Simulation summary

Within HSE06@PBE, ordered HfS₁.₇₅Se₀.₂₅ (space group P3m1, trigonal) (-2.25% biaxial strain in the (0001) plane, other dimensions held) is found to have a calculated minimum direct energy gap of 1.509 eV.
Within DFT-LDA, TiPtS₄ (space group P2/m, monoclinic) (on the lattice of ZrPtS4) (remark: doubtful: the gap is so narrow that the bands may be crossed or inverted) is found to have a calculated minimum direct energy gap of 0.346 eV.
PbSnO₂ (space group P4mm, tetragonal) (+1% uniaxial strain along [001]) was studied in HSE06@PBE, where its calculated minimum direct energy gap equals 2.434 eV.
As measured, La2O3 (C-form, Ia-3) has an optical gap of 5.6 eV (film, onset of strong absorption, UV absorption edge). Within r²SCAN, hexagonal La2O3 (space group P-3m1) (-1.5% biaxial strain in the (0001) plane) is found to have a calculated minimum direct energy gap of 4.340 eV.